crystal & symmetry & functional & volume [Å³/atom] \\
\hline
BiScSe3 & Pnma & r2SCAN+rVV10 & 26 \\